First-principles data

gaseous AlMeI2, name: diiodo(methyl)aluminium by ωB97M-V without VV10//ωB97X-D3(BJ) (remark: not checked against measurements) → mean static electronic polarizability 16.2 Å³
diamond-cubic Ge, point defect In_Ge by DFT-HSE06 (remark: this method missed its lab check) → highest stable charge 0.00 e, lowest stable charge -1 e